According to r²SCAN, SrNiAs in P63/mmc has a d ln μ/d ln V of the magnetic moment μ of 0.68 and a bulk modulus of 72.6 GPa.